DFT results

O₂Si-back-bonded Si dangling bond near the SiO2/Si(110) interface, 1.4 Å into the amorphous SiO2 from interface 1, total charge 0, reaction: Si• + HF → Si-F + H by r²SCAN+rVV10 (remark: one path at one site in one model; the released atom ends up bonded, not free; the climb out of an intermediate well exceeds this barrier; more than one step, with one saddle converged; not checked against measurements) => forward barrier 0.17 eV
regular O atom near the interface of SiO2 on Si0.75Ge0.25(001) strained to Si, 0.3 Å into the Si0.75Ge0.25 from interface 1, total charge +1, reaction: H in a bond of the channel → H on the interface's O by HISS (remark: one path at one site in one model; more than one step, with one saddle converged; not checked against measurements) => forward barrier 1.90 eV, reverse barrier 1.69 eV
C₃≡Si• centre near the nitrided SiO2/4H-SiC interfaces on the polar faces, 0.7 Å into the 4H-SiC from interface 1, the Si face, (0001), of 4H-SiC against nitrided SiO2, total charge 0, reaction: Si-H → H in one of that atom's back bonds by RPBE (remark: one path at one site in one model; the same calculation in HSE06 missed its lab check) => forward barrier 3.21 eV, reverse barrier 0.10 eV, reaction energy (final less initial state) 3.10 eV
a Si dangling bond (backed by two Si and one O) near the interface of HfSiO4 on Si(001), 0.7 Å into the Si from interface 1, the upper (001) face of Si against HfSiO4, total charge 0, reaction: Si-H + HF → Si-F + H2 by r2SCAN meta-GGA (remark: one path at one site in one model; not checked against measurements) => forward barrier 0.48 eV, reverse barrier 1.48 eV, reaction energy (final less initial state) -1.00 eV
an O vacancy near the interface of amorphous HfO2 on amorphous SiO2, 1.3 Å into the amorphous HfO2 from interface 2, total charge 0, reaction: the O vacancy + H2 → 2 H on its cations by r2SCAN meta-GGA (remark: one path at one site in one model; not checked against measurements) => forward barrier 0.10 eV, reverse barrier 2.30 eV, reaction energy (final less initial state) -2.20 eV